Simulation summary

| Crystal | Case | Method | Remark | Result |
|---|---|---|---|---|
| amorphous In-Ga-Zn oxide (In:Ga:Zn = 1:1:4) | O atom (bonded to 1 Ga and 3 Zn; to 1 In, 1 Ga and 2 Zn without the defect; 2.79 Å from the defect) at an O vacancy (charge +2; the missing O was bonded to 1 In, 1 Ga and 1 Zn; nearest metals Ga at 1.9 Å, In at 2.1 Å, Zn at 2.3 Å, Zn at 3.2 Å and Zn at 3.3 Å) | HSE06 on r2SCAN geometries | such values missed their lab check; a learned potential made the glass; includes a lasting rearrangement of the glass | quadrupole coupling C_Q of ¹⁷O 2.22 MHz |
| amorphous In-Ga-Zn-O (In:Ga:Zn = 3:1:2) | O atom (bonded to 2 In, 1 Ga and 1 Zn; 3.61 Å from the defect) at interstitial H (charge -1; as H on metal; nearest metals In at 1.7 Å, Ga at 1.9 Å, Zn at 2.9 Å, Ga at 3.0 Å and Ga at 3.2 Å) | LAK on r2SCAN geometries | such values missed their lab check; a learned potential made the glass; usually not the lowest form at this charge | quadrupole coupling C_Q of ¹⁷O 2.95 MHz |
| In$_2$O$_3$ in the amorphous phase | O atom (bonded to 4 In; 3.70 Å from the defect) at interstitial H (charge +1; as a hydroxyl; nearest metals In at 2.6 Å, In at 2.6 Å, In at 2.9 Å, In at 3.0 Å and In at 3.2 Å) | LAK on r2SCAN geometries | such values missed their lab check; a learned potential made the glass | quadrupole coupling C_Q of ¹⁷O 2.39 MHz |
| amorphous In-Ga-Zn-O (In:Ga:Zn = 10:1:1) | O atom (bonded to 4 In; 2.78 Å from the defect) at an O vacancy (charge 0; the missing O was bonded to 3 In; nearest metals In at 1.9 Å, In at 2.0 Å, In at 2.3 Å, In at 3.5 Å and In at 3.8 Å) | HSE06 on r2SCAN geometries | such values missed their lab check; a learned potential made the glass; it may ionize in a larger cell | quadrupole coupling C_Q of ¹⁷O -2.28 MHz |
| InGaZnO$_4$ in the amorphous phase | O atom (bonded to 1 In and 2 Ga; 2.74 Å from the defect) at an O vacancy holding one H (charge -1; as H on metal; the missing O was bonded to 2 Ga and 1 Zn; nearest metals Ga at 1.6 Å, Zn at 1.6 Å, Ga at 1.9 Å, Zn at 3.6 Å and Ga at 3.8 Å) | LAK on r2SCAN geometries | such values missed their lab check; a learned potential made the glass; metals trap two of the electrons, and in HSE06 such forms are almost never as stable as charge +1; includes a lasting rearrangement of the glass | quadrupole coupling C_Q of ¹⁷O 5.64 MHz |
| amorphous In-Ga-Zn-O (In:Ga:Zn = 4:1:1) | O atom (bonded to 3 In and 1 Ga; 2.57 Å from the defect) at an O vacancy holding two H (charge 0; as two H on metals; the missing O was bonded to 4 In; nearest metals In at 2.2 Å, In at 2.2 Å, In at 2.2 Å, In at 2.3 Å and In at 3.7 Å) | r2SCAN | such values missed their lab check; a learned potential made the glass; includes a lasting rearrangement of the glass | quadrupole coupling C_Q of ¹⁷O -2.38 MHz; field-gradient asymmetry η 0.27 |
| amorphous In-Ga-Zn-O (In:Ga:Zn = 2:1:1) | O atom (bonded to 1 In, 1 Ga and 1 Zn; 2.22 Å from the defect) at an O vacancy (charge +2; the missing O was bonded to 3 In and 1 Zn; nearest metals In at 2.1 Å, In at 2.4 Å, Zn at 2.5 Å, In at 2.8 Å and Zn at 3.1 Å) | HSE06 on r2SCAN geometries | such values missed their lab check; a learned potential made the glass; includes a lasting rearrangement of the glass | quadrupole coupling C_Q of ¹⁷O 5.32 MHz |
| amorphous In-Ga-Zn-O (In:Ga:Zn = 3:1:1) | O atom (bonded to 3 In and 1 Zn; 3.19 Å from the defect) at an O vacancy (charge +2; the missing O was bonded to 2 In, 1 Ga and 1 Zn; nearest metals Zn at 2.1 Å, In at 2.5 Å, In at 2.5 Å, Ga at 2.7 Å and In at 3.5 Å) | LAK on r2SCAN geometries | such values missed their lab check; a learned potential made the glass; includes a lasting rearrangement of the glass | quadrupole coupling C_Q of ¹⁷O -2.23 MHz |